TM gives Ti$_{4}$VC$_{2}$N$_{3}$ (R3m) a reflectance at 589 nm of 41.81 %, a refractive index at 589 nm of 2.101, an extinction coefficient at 589 nm of 2.197, a refractive index at 193 nm of 2.037 and an extinction coefficient at 193 nm of 2.174. DFT (PBEsol) gives HfGa$_{12}$ (Fm-3m) a reflectance at 589 nm of 67.38 %, a refractive index at 589 nm of 3.192, an extinction coefficient at 589 nm of 4.644, a refractive index at 193 nm of 0.426 and an extinction coefficient at 193 nm of 2.068.